DFT results

AlAuCuSc$_{4}$Zn (space group R3m, rhombohedral), (1+1) SL
functional: LDA
remark: doubtful: it includes the strain energy of another functional's geometry
formation energy per atom: -0.46 eV atom⁻¹

Ga$_{2}$GeTe (space group R$\bar{3}$m, rhombohedral)
functional: LDA
remark: doubtful: it includes the strain energy of another functional's geometry
formation energy per atom: -0.01 eV atom⁻¹